{"compound": "NaScTi2O6", "space_group": "R-3", "method": "DFT (r2SCAN)", "compression modulus [GPa]": 73}
{"compound": "ordered In0.5Ga1.5O3", "space_group": "Cm, No. 8", "method": "DFT (r2SCAN)", "compression modulus [GPa]": 100}
{"compound": "Li2CoSi3", "space_group": "P63/mmc, No. 194", "method": "DFT (r2SCAN)", "compression modulus [GPa]": 106}
{"compound": "SnWMo2O8", "space_group": "C2/m, No. 12", "method": "DFT (r2SCAN)", "compression modulus [GPa]": 204}
{"compound": "AgBi5Te2", "space_group": "R3m, No. 160", "method": "r²SCAN+rVV10", "compression modulus [GPa]": 36}
{"compound": "LiBe6", "space_group": "R-3", "method": "DFT (r2SCAN)", "compression modulus [GPa]": 98}
{"compound": "CsHgSb", "space_group": "Pbca, No. 61", "method": "DFT (r2SCAN)", "compression modulus [GPa]": 16}
{"compound": "CuCdSnGeSiAs5", "space_group": "P1, No. 1", "method": "r²SCAN+rVV10", "compression modulus [GPa]": 70}